bare, unpassivated (1̄11) surface of the monoclinic polymorph of HfO₂, surface Hf atom (bonded to 6 O, and to F of the adsorbate; 1.4 Å below the adsorbate-free surface's top heavy atom; one of 2 alike) beside reacted WF6 (split into F5W (on Hf and O) and F (on Hf)), adsorbed at an areal density of 0.76/nm² by r2SCAN ΔSCF on r2SCAN+rVV10 geometries (remark: its lab check passed, but had no case like this; other products may be lower; less sure for a transition metal in a compound) -> Hf 4f7/2 binding energy shift relative to the substrate peak 0.14 eV, initial-state term of ΔE_B(Hf 4f7/2) relative to the substrate line 0.03 eV, core-hole screening contribution to the Hf 4f7/2 BE shift relative to the substrate signal 0.11 eV
free-standing (010) nanosheet of β-Ga₂O₃ (C2/m) containing 10 layers of cations, indices w.r.t. 12.2×3.0×5.8 Å cell, O swapped for 2 F on both sides, 3× per side per 69 Å² by r2SCAN+rVV10 (remark: not checked against measurements) -> ECN of cation layer 1 from each surface, averaged over the two sides 4.8, ECN of cation layer 2 from each surface, averaged over the two sides 4.9, ECN of cation layer 3 from each surface, averaged over the two sides 4.8, ECN of cation layer 4 from each surface, averaged over the two sides 4.9, ECN of cation layer 5 from each surface, averaged over the two sides 4.9
gas-phase dissociative electron attachment e⁻ + MgCl(SMe) → MgCl⁻ + SMe by CCSD(T)//ωB97X-D3(BJ) (remark: not checked against measurements) -> 0 K thermochemical limit for the reaction 1.62 eV
a-SiO₂ slab with 4.1 surface OH per nm², H2O adsorbed on a full inhibitor layer of bis(dimethylamino)dimethylsilane (bound by SiMe2(NMe2)2 + H* → SiC4H12N* + C2H7N; 2.1 per nm²), 1.45 nm² surface unit cell by transition-state theory on r2SCAN+rVV10 (remark: this method missed its lab check on layers' densities and losses; one patch of a glass that a learned potential made; the slab has a lower form) -> Arrhenius parameter E_a of molecular desorption at 250 °C 0.66 eV, log10(ν_des / s⁻¹) for desorption of the intact molecule at 250 °C 17.0, lg(k_des/s⁻¹), molecular desorption, T = 150 °C 9.2, lg(k_des/s⁻¹), molecular desorption, T = 250 °C 10.7, lg(k_des/s⁻¹), molecular desorption, T = 350 °C 11.7, lg(k_des/s⁻¹), molecular desorption, T = 450 °C 12.4
gas-phase formation of the bare Ge⁺ ion via e⁻ + Ge(NH₂) → Ge⁺ + NH₂ + 2e⁻ by ωB97M-V//ωB97X-D3(BJ) (remark: not checked against measurements) -> 0 K thermochemical limit for the reaction 11.28 eV
isolated system of one neutral titanium atom and one neutral yttrium atom, ΔE = E_pair − ΣE_atom, lowest electronic state identified by scalar-relativistic ωB97M-V (remark: not checked against measurements) -> E_int at R = 0.25 Å 9045.0 eV, E_int at R = 0.3 Å 5974.3 eV, E_int at R = 0.35 Å 4106.1 eV, E_int at R = 0.4 Å 2819.6 eV, E_int at R = 0.45 Å 2007.2 eV, E_int at R = 0.5 Å 1478.0 eV
a-Ta₂O₅ slab with 4.7 surface OH per nm², reaction [C2H3O2]H* + Hf(NMe2)4 → [C2H3O2]Hf(NMe2)3* + HNMe2 (Hf(NMe2)4 = tetrakis(dimethylamido)hafnium) at a full inhibitor layer of acetic acid (bound by AcOH + OH* → C2H3O2* + H2O; 3.9 per nm²), less one molecule per cell,, 1.27 nm² surface unit cell by optB88-vdW//r2SCAN+rVV10 (remark: not checked against measurements; one patch of a glass that a learned potential made; the slab has a lower form) -> TS energy relative to separated reactants -1.45 eV, energy barrier with respect to the adsorbed state 0.27 eV, ΔE_rxn (separated reactants → adsorbed products) -3.05 eV, ΔE_rxn (separated reactants → separated products) -2.25 eV
isolated system of one neutral neon atom and one neutral cobalt atom, ΔE = E_pair − ΣE_atom, lowest electronic state identified by scalar-relativistic Hartree-Fock (remark: not checked against measurements) -> E_int at R = 0.45 Å 731.7 eV, E_int at R = 0.5 Å 525.7 eV, E_int at R = 0.6 Å 293.5 eV, E_int at R = 0.7 Å 178.7 eV, E_int at R = 0.8 Å 114.4 eV, E_int at R = 0.9 Å 73.96 eV